Simulation summary

| formula | system | functional | remark | net GPC (Mo, 200 °C) [atoms/nm²] |
|---|---|---|---|---|
| thermal ALD of Mo on Mo(110) from Mo((CH3)3CN)2(N(CH3)2)2, then Si2H6 | doses: 10 Pa for 2 s then 100 Pa for 10 s, with 5 s purges | a mean-field microkinetic model on rev-vdW-DF2 (worse than guessing on published processes) | this model missed its lab check; the model has no sink for the precursor's carbon, so any that stays limits growth; saturation is unsure, as dense layers rebuild the surface; no growth of Mo, with solid SiC favoured; that may be false, as this functional puts deposition too far uphill | 0.00 |